Simulation summary

ZnPbPAs (R3m); PET-OMAD-S (machine-learned potential); Voigt–Reuss–Hill shear modulus 25.42 GPa; E_Hill 65.81 GPa; single-crystal elastic constant C11 101.2 GPa; single-crystal elastic constant C12 41.10 GPa; single-crystal elastic constant C13 22.85 GPa; single-crystal elastic constant C33 104.5 GPa
GaAl2As3 (Imm2), at 1 gigapascals; DFT (r2SCAN); unit-cell edge length a 3.997 angstrom; lattice parameter b 11.99 angstrom; cell parameter along the c axis 5.647 angstrom; crystallographic density D_x 4.278 g/cm^3; mean nearest-neighbor separation 2.445 angstrom; shortest Al–X distance (X in the first shell) 2.445 angstrom
NaAsS2 (Pm); PET-OMat-S (machine-learned potential); Voigt–Reuss–Hill shear modulus 11.38 GPa; E_Hill 29.17 GPa; Poisson's ratio (Voigt–Reuss–Hill average) 0.281; longitudinal sound speed in the polycrystalline material 3.614 km/s; transverse wave speed c_T in a polycrystalline solid 1.994 km/s; Debye temperature (elastic) 230.9 K
anti-CdCl2-type Y2C, +1.6% biaxial (0001) strain at constant perpendicular cell length; DFT (r2SCAN); average DOS within approximately ±0.2 eV of the Fermi level 0.790 states/eV per atom; mean magnitude of the group velocity on the Fermi surface 2.140 10⁵ m/s; ΔE vs. the undeformed cell 7.263 meV atom⁻¹; average in-plane normal stress (+ tensile, − compressive) 3.057 GPa
InGa3Sb2As2 (Amm2); AM05; E_f -0.18 eV atom⁻¹
MgGa2SiN4 (I-42m); DFT (LDA) (remark: doubtful: it includes the strain energy of another functional's geometry); E_f -1.07 eV atom⁻¹
VWCuPt (Pmmm); DFT (r2SCAN); room-temperature resistivity 37.1 uOhm cm
Sn2GeSi5 (P3m1); HISS (remark: doubtful); computed energy gap 0.54 eV
RbGaC2O6 (R-3), lattice fixed to that of RbAlC2O6; hybrid DFT (HSE06); computed minimum direct band gap 6.694 eV
HfAuIn (F-43m); DFT (r2SCAN); E_f -0.52 eV atom⁻¹
In4Ga3P7 (R3m); DFT (PBEsol); single-crystal elastic constant C13 39.82 GPa; single-crystal elastic constant C33 145.8 GPa; single-crystal elastic constant C44 33.56 GPa; Poisson's ratio (Voigt–Reuss–Hill average) 0.275; Vickers hardness (empirical model) 5.767 GPa; longitudinal sound speed in the polycrystalline material 5.207 km/s
GeSiC (P3m1), -3% uniaxial strain along [0001]; DFT (r2SCAN) (remark: without LO-TO splitting); highest phonon wavenumber at q = 0 (without LO–TO splitting) 782 1/cm